DFT results

Q: What does r²SCAN+U and HSE06 give for monoclinic Cr1 Cu1 F5 in C2/c, No. 15?
A: The static permittivity is 7.3.

Q: What does r2SCAN meta-GGA give for orthorhombic F6 K1 Na1 Sn1 in Pna2₁, No. 33 (remark: signs depend on the cell's orientation)?
A: The piezoelectric stress coefficient (e15) is 0.07 C/m², the piezoelectric stress coefficient (e24) is -0.01 C/m², the piezoelectric stress coefficient (e31) is 0.18 C/m², the piezoelectric stress coefficient (e32) is 0.01 C/m² and the piezoelectric stress coefficient (e33) is 0.06 C/m².

Q: What does r²SCAN+U give for trigonal In1 Li1 Mo3 O8 in P3m1, No. 156 (temp. 600 K)?
A: The frequency below which heat is carried (50%) is 85 cm-1 and the frequency below which heat is carried (90%) is 183 cm-1.

Task: estimate the r²SCAN + SOC result for free holes in monoclinic ScOF in P2₁/c, No. 14.
Answer: Seebeck coefficient at 300 K (doping 1e+18 per cm³) 751 μV/K, Seebeck coefficient at 300 K (doping 1e+19 per cm³) 552 μV/K, Seebeck coefficient at 300 K (doping 1e+20 per cm³) 355 μV/K and Seebeck coefficient at 300 K (doping 1e+21 per cm³) 170 μV/K

Task: estimate the HSE06 hybrid DFT result for monoclinic Cd2 Cl1 P3 in C2/c, No. 15.
Answer: electronic permittivity 7.12, refractive index 2.67, birefringence 0.226, reflectance below the gap 0.207 and electronic polarisability 21.7 Å³ per formula unit

Task: estimate the r²SCAN and r²SCAN+rVV10 result for triclinic C₁₄H₁₈O₁₂S₂Zn in P-1, No. 2.
Answer: highest polar longitudinal frequency 3691 cm-1

Task: estimate the r2SCAN meta-GGA result for orthorhombic Ag3 Li1 O2 in Ibam, No. 72.
Answer: rms displacement along one axis at 298 K (Li) 0.122 Å, rms displacement along one axis at 298 K (Ag) 0.118 Å and rms displacement along one axis at 298 K (O) 0.111 Å

Q: What does r2SCAN meta-GGA give for rhombohedral B1 In1 S2 in R-3m, No. 166 (temp. 300 K)?
A: The frequency below which heat is carried in 100 nm grains (50%) is 175 cm-1 and the frequency below which heat is carried in 100 nm grains (90%) is 323 cm-1.

Q: What does r²SCAN + SOC give for monoclinic Bi1 P5 in P2₁/m, No. 11 (remark: The undoped crystal's own electrons and holes change the coefficient by 10 μV/K or more up to 10²⁰ per cm³ at 300 K, up to 10²⁰ at 600 K and up to 10²⁰ at 900 K, and the second set's often at heavier doping and lower temperature too. Those values, of which some even have their sign reversed, hang on the overlap, and on giving electrons and holes the same relaxation time. r2SCAN can close a real gap. HSE06 gives these bands no gap)?
A: The undoped conductivity over relaxation time (third, 300 K) is 3.4 ×10¹⁸ per Ω m s, the undoped conductivity over relaxation time (third, 600 K) is 4.7 ×10¹⁸ per Ω m s and the undoped conductivity over relaxation time (third, 900 K) is 6.1 ×10¹⁸ per Ω m s.

Q: What does r²SCAN+U and HSE06 give for monoclinic Ca2 Cr1 O7 P1 in Cm, No. 8?
A: The electronic permittivity is 3.04, the ionic permittivity is 6.10, the refractive index is 1.74, the birefringence is 0.042, the reflectance below the gap is 0.073 and the electronic polarisability is 14.7 Å³ per formula unit.

Q: What does r2SCAN meta-GGA give for the XPS Na 1s signal of monoclinic Na3 Nd2 Pa1 Te6 in C2/m, No. 12 (reference: sodium, in space group 229)?
A: The binding energy from the Fermi level is 1072.99 eV, the binding energy shift is 1.19 eV, the initial state part of the shift is -0.09 eV and the screening part of the shift is 1.28 eV.

Q: What does r²SCAN+rVV10 give for orthorhombic In1 S3 Sc1 in Cmc2₁, No. 36?
A: The nearest neighbours (In–S) is 2.40 Å and the nearest neighbours (Sc–S) is 2.54 Å.

Q: What does r2SCAN meta-GGA give for triclinic B2 Ba1 Se6 Si1 in P1, No. 1?
A: The static permittivity is 11.0.

Q: What does HSE06 + SOC give for orthorhombic Bi1 In2 S4 in Imma, No. 74?
A: The undoped conductivity over relaxation time (a, 300 K) is 150 ×10¹⁸ per Ω m s, the undoped conductivity over relaxation time (a, 600 K) is 150 ×10¹⁸ per Ω m s, the undoped conductivity over relaxation time (a, 900 K) is 150 ×10¹⁸ per Ω m s, the undoped conductivity over relaxation time (b, 300 K) is 270 ×10¹⁸ per Ω m s, the undoped conductivity over relaxation time (b, 600 K) is 270 ×10¹⁸ per Ω m s and the undoped conductivity over relaxation time (b, 900 K) is 260 ×10¹⁸ per Ω m s.

Task: estimate the r²SCAN + SOC result for free holes in monoclinic Ba2 Bi2 O5 in P2₁/c, No. 14.
Answer: highest power factor over relaxation time (with a coefficient of at least 100 microvolt per K, 300 K) 9.1 ×10¹⁰ W/(m K² s)

Q: What does HSE06 hybrid DFT give for TiMo(PO4)3 in R3c?
A: The electronic permittivity is 3.54, the refractive index is 1.88, the birefringence is 0.061, the reflectance below the gap is 0.094 and the electronic polarisability is 25.2 Å³ per formula unit.